Simulation summary

aqueous-phase reaction of HF, aided by H₃O⁺, with the silicon nitride model compound Si(OH)F₂-NHSiH₃ to break the Si–N bond, microsolvated by 3 additional H2O, c(preassociated etchant) = 1 mol/L, associative path | ωB97M-V/SMD//B3LYP-D4 (remark: this method missed its lab check; ωB97M-V's Si-N barriers are far below those from measured etch rates) | Gibbs energy barrier at 25 °C (largest rise from the reactants or any minimum reached first) 47.1 kJ/mol | log10 of the Eyring rate per bond in s⁻¹ (25 °C, 1 mol/L of preassociated etchant) 4.5
splitting of the Ge-H bond of the SiGe model compound GeH(SiH₃)₂-H by the F⁻ anion in water, 3 additional explicit water molecules, 1 M etchant, direct pathway without an adduct, not the lowest path found | LC-ωPBE-D3(BJ)/SMD//B3LYP-D4 (remark: this method missed its lab check; ωB97M-V's barriers for Ge and SiGe are far above those from measured etch rates) | Gibbs energy barrier at 25 °C (largest rise from the reactants or any minimum reached first) 195.0 kJ/mol
acid hydrolysis of the Si–Cl bond in SiCl(OH)₂-Cl by aqueous H₃O⁺, 3 extra explicit H2O, [etchant] = 1 M, associative pathway | DLPNO-CCSD(T)/CBS//B3LYP-D4 plus ωB97M-V/SMD solvation (remark: this method missed its lab check; probably too high, as the hydronium must stay beside the bond) | Gibbs energy barrier at 25 °C (largest rise from the reactants or any minimum reached first) 72.0 kJ/mol | log10 of the Eyring rate per bond in s⁻¹ (25 °C, 1 mol/L of etchant) 0.2
aqueous-phase reaction of HF, aided by H₃O⁺, with the silicon nitride model compound Si(NH₂)₂F-NHSiH₃ to break the Si–N bond, microsolvated by 3 additional H2O, c(preassociated etchant) = 1 mol/L, associative path | ωB97M-V/C-PCM//B3LYP-D4 (remark: this method missed its lab check; probably overstates the barrier, as another protonated group would leave first; ωB97M-V's Si-N barriers are far below those from measured etch rates) | Gibbs energy barrier at 25 °C (largest rise from the reactants or any minimum reached first) 33.4 kJ/mol | log10 of the Eyring rate per bond in s⁻¹ (25 °C, 1 mol/L of preassociated etchant) 6.9
aqueous SiCl₃-Cl + H2O reaction (Si–Cl cleavage assisted by HF), 3 additional H2O treated explicitly, etchant at 1 mol dm⁻³, associative route as a second alternative to the lowest found | LC-ωPBE-D3(BJ)/SMD//B3LYP-D4 (remark: this method missed its lab check) | Gibbs energy barrier at 25 °C (largest rise from the reactants or any minimum reached first) 61.3 kJ/mol
aqueous cleavage of the Ti-N bond of Ti(OOH)(OH)2-NHTi(OH)3 (a cluster model of titanium nitride in peroxide) by H2O2 (keeping its O-O bond), 3 additional explicit water molecules, 1 M etchant, alternative to the lowest pathway found, incoming group binds to the metal first | r²SCAN-D4/SMD//B3LYP-D4 (remark: this method missed its lab check; the metal has fewer neighbors than in many solids, so may react far more easily than its film; the metal may hold too few waters; ωB97M-V's barriers on metals are below measured ones; forms with a further bridge, which can be much lower, were left out) | Gibbs energy barrier at 25 °C (largest rise from the reactants or any minimum reached first) 39.1 kJ/mol
wet chemical oxidation of the Si-Ge bond in SiGe (cluster model Si(OH)₃-GeH₃) by HO₂⁻ in water, with 3 extra water molecules treated explicitly, 1 mol L⁻¹ etchant, oxidation via a multistep mechanism | LC-ωPBE-D3(BJ)/SMD//B3LYP-D4 (remark: this method missed its lab check; ωB97M-V's barriers for Ge and SiGe are far above those from measured etch rates) | Gibbs energy barrier at 25 °C (largest rise from the reactants or any minimum reached first) 63.8 kJ/mol | log10 of the Eyring rate per bond in s⁻¹ (25 °C, 1 mol/L of etchant) 1.6
aqueous cleavage of the Si-F bond of Si(SiH3)3-F (a cluster model of silicon after a halogen's etch) by water (helped by F⁻), 3 extra explicit H2O, [etchant] = 1 M, associative pathway | r²SCAN-D4/SMD//B3LYP-D4 (remark: this method missed its lab check) | Gibbs energy barrier at 25 °C (largest rise from the reactants or any minimum reached first, even off the path) 50.8 kJ/mol | log10 of the Eyring rate per bond in s⁻¹ (25 °C, 1 mol/L of etchant) 3.9